{"compound": "ZrMnIrSn", "space_group": "F-43m", "system": "on the lattice of TiMnIrSn", "method": "PBEsol", "remark": "doubtful", "modulus of rigidity (Hill average) [GPa]": 127.0, "modulus of elasticity (Hill average) [GPa]": 334.2, "elastic constant C11 [GPa]": 452.0, "elastic constant C12 [GPa]": 228.6, "elastic constant C44 [GPa]": 138.3, "Voigt-Reuss-Hill Poisson ratio ν_VRH": 0.316}
{"compound": "Ca6SnSiNF", "space_group": "F-43m, #216", "method": "PBEsol", "modulus of rigidity (Hill average) [GPa]": 43.48, "modulus of elasticity (Hill average) [GPa]": 102.0, "elastic constant C11 [GPa]": 107.9, "elastic constant C12 [GPa]": 24.15, "elastic constant C44 [GPa]": 44.58, "Voigt-Reuss-Hill Poisson ratio ν_VRH": 0.173}
{"compound": "SrCu2GeSb2", "space_group": "P-3m1, #164", "system": "on the lattice of SrCu2SnSb2", "method": "PET-MAD-S 1.6 (machine-learned potential)", "modulus of rigidity (Hill average) [GPa]": 15.76, "modulus of elasticity (Hill average) [GPa]": 41.65, "elastic constant C11 [GPa]": 79.44, "elastic constant C12 [GPa]": 49.69, "elastic constant C13 [GPa]": 19.03, "elastic constant C33 [GPa]": 44.91}
{"compound": "Pt-Pd compound Pt7Pd2", "space_group": "P-62m, #189", "method": "PET-OMat-S (machine-learned potential)", "modulus of rigidity (Hill average) [GPa]": 22.93, "modulus of elasticity (Hill average) [GPa]": 66.47, "elastic constant C11 [GPa]": 270.3, "elastic constant C12 [GPa]": 224.4, "elastic constant C13 [GPa]": 151.4, "elastic constant C33 [GPa]": 371.6}
{"compound": "Nb2GeO6", "space_group": "C2/c, #15", "method": "MACE-MPA-0 (machine-learned potential)", "modulus of rigidity (Hill average) [GPa]": 47.23, "modulus of elasticity (Hill average) [GPa]": 121.2, "Voigt-Reuss-Hill Poisson ratio ν_VRH": 0.283, "polycrystalline longitudinal elastic wave velocity v_l [km/s]": 5.636, "transverse sound velocity v_t of the polycrystalline aggregate [km/s]": 3.102, "Θ_D (elastic) [K]": 434.2}
{"compound": "cadmium indium bismuth oxide Cd2InBiO6", "space_group": "R3, #146", "method": "SevenNet-0 (machine-learned potential)", "modulus of rigidity (Hill average) [GPa]": 45.38, "modulus of elasticity (Hill average) [GPa]": 121.4, "elastic constant C11 [GPa]": 210.3, "elastic constant C12 [GPa]": 117.4, "elastic constant C13 [GPa]": 87.17, "elastic constant C33 [GPa]": 149.0}
{"compound": "ordered Ba0.5Ca0.5HfO3", "space_group": "Fm-3m, #225", "method": "SevenNet-l3i5 (machine-learned potential)", "modulus of rigidity (Hill average) [GPa]": 96.56, "modulus of elasticity (Hill average) [GPa]": 242.1, "elastic constant C11 [GPa]": 331.8, "elastic constant C12 [GPa]": 79.83, "elastic constant C44 [GPa]": 80.75, "Voigt-Reuss-Hill Poisson ratio ν_VRH": 0.254}
{"compound": "Al6PAs5", "space_group": "R3", "method": "GFN1-xTB (tight binding)", "modulus of rigidity (Hill average) [GPa]": 29.75, "modulus of elasticity (Hill average) [GPa]": 77.81, "elastic constant C11 [GPa]": 109.8, "elastic constant C12 [GPa]": 52.42, "elastic constant C13 [GPa]": 36.78, "elastic constant C33 [GPa]": 135.9}
{"compound": "ordered In0.5Al0.5S", "space_group": "C2/c, #15", "method": "SevenNet-l3i5 (machine-learned potential)", "remark": "doubtful: it relaxed to a cell whose proportions differ from the given one's by over 8%", "modulus of rigidity (Hill average) [GPa]": 7.12, "modulus of elasticity (Hill average) [GPa]": 17.87, "Voigt-Reuss-Hill Poisson ratio ν_VRH": 0.256, "polycrystalline longitudinal elastic wave velocity v_l [km/s]": 2.569, "transverse sound velocity v_t of the polycrystalline aggregate [km/s]": 1.472, "Θ_D (elastic) [K]": 164.3}
{"compound": "NdNi2Al5", "space_group": "Immm", "method": "MACE-MPA-0 (machine-learned potential)", "modulus of rigidity (Hill average) [GPa]": 58.27, "modulus of elasticity (Hill average) [GPa]": 145.9, "Voigt-Reuss-Hill Poisson ratio ν_VRH": 0.252, "polycrystalline longitudinal elastic wave velocity v_l [km/s]": 5.999, "transverse sound velocity v_t of the polycrystalline aggregate [km/s]": 3.455, "Θ_D (elastic) [K]": 445.4}
{"compound": "KNaZnCdBiSb", "space_group": "P3m1, #156", "method": "PET-OMAD-S (machine-learned potential)", "modulus of rigidity (Hill average) [GPa]": 12.63, "modulus of elasticity (Hill average) [GPa]": 32.03, "elastic constant C11 [GPa]": 59.85, "elastic constant C12 [GPa]": 22.01, "elastic constant C13 [GPa]": 15.97, "elastic constant C33 [GPa]": 18.94}
{"compound": "Ag-Ir-Pt-Al compound AgIrPt4Al8", "space_group": "P2/m, #10", "method": "PET-OMat-S (machine-learned potential)", "modulus of rigidity (Hill average) [GPa]": 69.57, "modulus of elasticity (Hill average) [GPa]": 180.4, "Voigt-Reuss-Hill Poisson ratio ν_VRH": 0.297, "polycrystalline longitudinal elastic wave velocity v_l [km/s]": 4.976, "transverse sound velocity v_t of the polycrystalline aggregate [km/s]": 2.674, "Θ_D (elastic) [K]": 354.2}
{"compound": "Pb6SiGeO2", "space_group": "P4/mmm", "method": "PBEsol", "modulus of rigidity (Hill average) [GPa]": 22.22, "modulus of elasticity (Hill average) [GPa]": 59.68, "elastic constant C11 [GPa]": 114.4, "elastic constant C12 [GPa]": 38.84, "elastic constant C13 [GPa]": 37.41, "elastic constant C33 [GPa]": 112.8}
{"compound": "C8H6Se2", "space_group": "P21/c, #14", "method": "r2SCAN+D3(BJ)", "modulus of rigidity (Hill average) [GPa]": 3.74, "modulus of elasticity (Hill average) [GPa]": 10.09, "Voigt-Reuss-Hill Poisson ratio ν_VRH": 0.351}
{"compound": "Li3VO4", "space_group": "C2/m", "method": "MACE-MPA-0+D3(BJ) (machine-learned potential)", "modulus of rigidity (Hill average) [GPa]": 76.30, "modulus of elasticity (Hill average) [GPa]": 187.3, "Voigt-Reuss-Hill Poisson ratio ν_VRH": 0.228, "polycrystalline longitudinal elastic wave velocity v_l [km/s]": 8.083, "transverse sound velocity v_t of the polycrystalline aggregate [km/s]": 4.801, "Θ_D (elastic) [K]": 775.1}
{"compound": "InB4P2As3", "space_group": "Imm2", "method": "GFN1-xTB (tight binding)", "remark": "doubtful: it relaxed to a cell whose proportions differ from the given one's by over 8%", "modulus of rigidity (Hill average) [GPa]": 79.23, "modulus of elasticity (Hill average) [GPa]": 194.0, "Voigt-Reuss-Hill Poisson ratio ν_VRH": 0.224, "H_V (empirical estimate) [GPa]": 11.96, "polycrystalline longitudinal elastic wave velocity v_l [km/s]": 6.552, "transverse sound velocity v_t of the polycrystalline aggregate [km/s]": 3.906}
{"compound": "Nb11Mo", "space_group": "Immm", "method": "PET-MAD-S 1.6 (machine-learned potential)", "modulus of rigidity (Hill average) [GPa]": 16.04, "modulus of elasticity (Hill average) [GPa]": 45.92, "Voigt-Reuss-Hill Poisson ratio ν_VRH": 0.432, "polycrystalline longitudinal elastic wave velocity v_l [km/s]": 3.941, "transverse sound velocity v_t of the polycrystalline aggregate [km/s]": 1.367, "Θ_D (elastic) [K]": 176.4}
{"compound": "HfNbCS", "space_group": "P3m1, #156", "method": "MACE-MPA-0 (machine-learned potential)", "modulus of rigidity (Hill average) [GPa]": 108.0, "modulus of elasticity (Hill average) [GPa]": 271.3, "maximum phonon frequency at Γ (simulation cell) [cm^-1]": 477.2, "energy relative to the P-6m2 ordering [meV atom⁻¹]": -18.39, "Voigt-Reuss-Hill Poisson ratio ν_VRH": 0.256, "polycrystalline longitudinal elastic wave velocity v_l [km/s]": 6.003}
{"compound": "barium indium oxide BaIn2O4", "space_group": "R-3m, #166", "system": "on the lattice of BaBi2O4", "method": "r2SCAN+D3(BJ)", "modulus of rigidity (Hill average) [GPa]": 25.43, "modulus of elasticity (Hill average) [GPa]": 61.25, "elastic constant C11 [GPa]": 51.15, "elastic constant C12 [GPa]": 10.09, "elastic constant C13 [GPa]": 23.02}
{"compound": "Ba-Cd compound BaCd2", "space_group": "P6/mmm, #191", "method": "PET-OMAD-S (machine-learned potential)", "modulus of rigidity (Hill average) [GPa]": 11.73, "modulus of elasticity (Hill average) [GPa]": 30.83, "Voigt-Reuss-Hill Poisson ratio ν_VRH": 0.314, "polycrystalline longitudinal elastic wave velocity v_l [km/s]": 2.580, "transverse sound velocity v_t of the polycrystalline aggregate [km/s]": 1.344, "Θ_D (elastic) [K]": 142.7}
{"compound": "In2AlPAs2", "space_group": "Imm2, #44", "method": "PET-OMat-S (machine-learned potential)", "modulus of rigidity (Hill average) [GPa]": 30.51, "modulus of elasticity (Hill average) [GPa]": 77.69, "Voigt-Reuss-Hill Poisson ratio ν_VRH": 0.273, "H_V (empirical estimate) [GPa]": 4.606, "polycrystalline longitudinal elastic wave velocity v_l [km/s]": 4.612, "transverse sound velocity v_t of the polycrystalline aggregate [km/s]": 2.576}
{"compound": "magnesium silver tin selenide MgAg2SnSe4", "space_group": "I-42m, #121", "method": "PET-OMAD-S (machine-learned potential)", "modulus of rigidity (Hill average) [GPa]": 14.09, "modulus of elasticity (Hill average) [GPa]": 38.61, "elastic constant C11 [GPa]": 59.14, "elastic constant C12 [GPa]": 44.96, "elastic constant C13 [GPa]": 43.90, "elastic constant C33 [GPa]": 63.98}
{"compound": "W-Pt compound WPt5", "space_group": "P4/mmm, #123", "system": "on the lattice of CrPt5", "method": "r2SCAN", "modulus of rigidity (Hill average) [GPa]": 95.11, "modulus of elasticity (Hill average) [GPa]": 258.9, "elastic constant C11 [GPa]": 456.1, "elastic constant C12 [GPa]": 199.5, "elastic constant C13 [GPa]": 264.2, "elastic constant C33 [GPa]": 433.2}
{"compound": "Ti-Pt-Ga compound TiPtGa", "space_group": "P63/mmc, #194", "method": "MACE-MPA-0 (machine-learned potential)", "modulus of rigidity (Hill average) [GPa]": 52.25, "modulus of elasticity (Hill average) [GPa]": 141.2, "elastic constant C11 [GPa]": 303.6, "elastic constant C12 [GPa]": 162.3, "elastic constant C13 [GPa]": 101.0, "elastic constant C33 [GPa]": 175.4}
{"compound": "Mo-Zn-Cd compound MoZn4Cd2", "space_group": "I4/mmm, #139", "method": "PBEsol", "modulus of rigidity (Hill average) [GPa]": 47.17, "modulus of elasticity (Hill average) [GPa]": 122.2, "elastic constant C11 [GPa]": 178.0, "elastic constant C12 [GPa]": 40.02, "elastic constant C13 [GPa]": 81.22, "elastic constant C33 [GPa]": 135.8}
{"compound": "lithium lutetium platinum germanide LiLuPtGe", "space_group": "F-43m, #216", "system": "on the lattice of LiLuNiGe", "method": "r2SCAN", "modulus of rigidity (Hill average) [GPa]": 72.85, "modulus of elasticity (Hill average) [GPa]": 193.8, "elastic constant C11 [GPa]": 245.7, "elastic constant C12 [GPa]": 163.1, "elastic constant C44 [GPa]": 106.5}
{"compound": "lanthanum rhodium boride LaRh3B", "space_group": "Pm-3m, #221", "method": "CHGNet 0.3.0 (machine-learned potential)", "modulus of rigidity (Hill average) [GPa]": 19.23, "modulus of elasticity (Hill average) [GPa]": 55.38, "elastic constant C11 [GPa]": 210.0, "elastic constant C12 [GPa]": 125.5, "elastic constant C44 [GPa]": 10.63, "Voigt-Reuss-Hill Poisson ratio ν_VRH": 0.440}
{"compound": "niobium arsenide NbAs2", "space_group": "C2/m, #12", "system": "started as C2/m", "method": "r2SCAN", "modulus of rigidity (Hill average) [GPa]": 96.88, "modulus of elasticity (Hill average) [GPa]": 234.6, "Voigt-Reuss-Hill Poisson ratio ν_VRH": 0.210, "polycrystalline longitudinal elastic wave velocity v_l [km/s]": 5.981, "transverse sound velocity v_t of the polycrystalline aggregate [km/s]": 3.622, "Θ_D (elastic) [K]": 453.1}
{"compound": "Y-Rh-Al compound YRh2Al2", "space_group": "I4/mmm, #139", "system": "on the lattice of YCo2Al2", "method": "MACE-MPA-0 (machine-learned potential)", "modulus of rigidity (Hill average) [GPa]": 34.31, "modulus of elasticity (Hill average) [GPa]": 97.47, "elastic constant C11 [GPa]": 244.2, "elastic constant C12 [GPa]": 154.9, "elastic constant C13 [GPa]": 202.3, "elastic constant C33 [GPa]": 280.1}
{"compound": "nickel platinum oxide NiPtO3", "space_group": "R-3, #148", "method": "MACE-MPA-0 (machine-learned potential)", "modulus of rigidity (Hill average) [GPa]": 67.50, "modulus of elasticity (Hill average) [GPa]": 181.6, "Voigt-Reuss-Hill Poisson ratio ν_VRH": 0.345, "polycrystalline longitudinal elastic wave velocity v_l [km/s]": 5.601, "transverse sound velocity v_t of the polycrystalline aggregate [km/s]": 2.721, "Θ_D (elastic) [K]": 409.4}
{"compound": "W-Ru-Co compound W2Ru5Co", "space_group": "Amm2, #38", "method": "MACE-MPA-0 (machine-learned potential)", "modulus of rigidity (Hill average) [GPa]": 151.7, "modulus of elasticity (Hill average) [GPa]": 396.9, "Voigt-Reuss-Hill Poisson ratio ν_VRH": 0.308, "polycrystalline longitudinal elastic wave velocity v_l [km/s]": 6.294, "transverse sound velocity v_t of the polycrystalline aggregate [km/s]": 3.315, "Θ_D (elastic) [K]": 457.7}
{"compound": "BeZnHg4S2Se4", "space_group": "Cm, #8", "method": "PET-OMat-S (machine-learned potential)", "modulus of rigidity (Hill average) [GPa]": 19.56, "modulus of elasticity (Hill average) [GPa]": 52.03, "Voigt-Reuss-Hill Poisson ratio ν_VRH": 0.330, "polycrystalline longitudinal elastic wave velocity v_l [km/s]": 3.358, "transverse sound velocity v_t of the polycrystalline aggregate [km/s]": 1.690, "Θ_D (elastic) [K]": 192.0}